DFT (r2SCAN) predicts that tetragonal Zr6Fe16Si7 in I4/mmm, tetragonal has an absolute ratio of negative- to positive-Grüneisen mode contributions to thermal expansion at 300 K, calculated with r²SCAN of 0.00 % and a fully quasi-harmonic mean linear thermal expansivity at T = 300 K computed with r2SCAN of 10.8 10⁻⁶/K. DFT (r2SCAN) predicts that orthorhombic ScGeSi in Cmcm, orthorhombic has an absolute ratio of negative- to positive-Grüneisen mode contributions to thermal expansion at 300 K, calculated with r²SCAN of 0.00 % and a fully quasi-harmonic mean linear thermal expansivity at T = 300 K computed with r2SCAN of 14.3 10⁻⁶/K.